| crystal | case | method | remark | result |
|---|---|---|---|---|
| α-cristobalite SiO₂(101) surface with 4.9 single silanol groups per nm² | band of the Si-O stretch of OH bonded to Si (the lower in wavenumber of 2 such; one mode per cell) at the reacting site after the step O-H* + SiMe2(NMe2)2 → O-SiMe(NMe2)2* + CH4, 1.6 nm² surface cell | DFT (PBEsol) | not checked against measurements; the product may have lower forms | IR intensity per cell with the field normal to the surface 110 km/mol |
| amorphous InGaZnO₄ with a surface OH density of 6.9 nm⁻² | band of the symmetric C-H stretch of CH3 bonded to C (one mode per cell) at the reacting site after the step O-H* + ZnEt2 → O-ZnEt* + C2H6, 1.2 nm² surface cell | DFT (PBEsol) | not checked against measurements; one small patch, and a learned potential made the glass; the product may have lower forms; rough, from few k-points | integrated IR absorption intensity per cell, summed over both in-plane polarisations 45 km/mol |